First-principles data

CuAgBrI [P3m1]
functional: hybrid DFT (HSE06)
me*: 0.23 m₀

Fe10Os2Eu [Immm]
functional: PBE+U
formation energy per atom: 0.10 eV/atom

inverse spinel dimagnesium titanate [Imma]
functional: DFT (PBEsol)
atomic volume: 10.7 Å3/atom

MgSbTe2Br [C2/m], at the lattice parameters of MgSbTe2I
functional: DFT (PBEsol)
calculated smallest direct gap: 1.293 eV